Task: estimate the r²SCAN result for Al5N2PAs2 (R3m) (at 8 GPa) (remark: without LO-TO splitting).
Answer: highest optical phonon frequency at Γ 755 cm^-1

Q: What does r²SCAN+D3(BJ)-ATM give for trigonal NaKAsH (P3m1, #156) (remark: without LO-TO splitting)?
A: The highest optical phonon frequency at Γ is 1986 cm^-1.